Calculated properties

With r2SCAN on r2SCAN+rVV10 geometries, we obtain for a surface Pt atom (bonded to 9 Pt, and to Ge of the adsorbate; 0.1 Å above the adsorbate-free surface's top heavy atom) beside the adsorbed product of the step GeH4 → GeH3* + H* on clean Pt(111) surface (surface coverage 0.94 nm⁻²) (remark: the program warned about the relaxation's electronic state; the product may have lower forms) a Bader charge on Pt in the ground state of -0.25 e and a Bader charge of Pt with the core hole (hole charge included) of -0.19 e. With r²SCAN, we obtain for an Pt atom dissolved interstitially in amorphous W36Si14N50 (largest interstitial voids as initial sites, relaxed, arithmetic mean over sites) (remark: a learned potential made the glass) a net atomic charge of Pt from Bader analysis, saddle point of the easiest hop of -0.54 e, a QTAIM atomic volume of Pt at the saddle point of the hop with the smallest migration barrier of 21.2 Å³, a local magnetic moment of Pt at the transition state of the lowest-barrier jump of 0 μ_B and a shortest interatomic distance to Pt at the saddle point of the minimum-barrier jump of 2.12 Å. Calculations on Pt diffusing by the vacancy mechanism in Al3Ru2 (space group I4/mmm) (starting from an Pt_Al–V_Al pair, whose minimum-energy arrangement puts Pt on the Ru sublattice) with r²SCAN yield a q_Bader(Pt) at the transition state of -2.16 e, a magnetic moment of Pt at the transition state of 0 μ_B, a transition-state relaxation volume of -3.8 Å³, a d_min(Pt-Al) at the TS of 2.46 Å and a d_min(Pt-Ru) at the TS of 2.66 Å. With r²SCAN, we obtain for a Pt_i center in NbSi2 (space group P6_222) a Bader charge on Pt of -2.94 e, a local magnetic moment on Pt of 0 μ_B, a defect relaxation volume of 26.3 Å³, a nearest Pt–Si separation of 2.23 Å and a nearest Pt–Nb separation of 2.75 Å. With r²SCAN, we obtain for an added Pt atom in NiSi2 (space group Fm-3m) (Ni-site kick-out, with the displaced Ni kept in the cell) a Bader charge on Pt of -2.17 e, a local magnetic moment on Pt of 0 μ_B, a defect relaxation volume of 15.9 Å³, a nearest Pt–Si separation of 2.44 Å and a nearest Pt–Ni separation of 2.82 Å.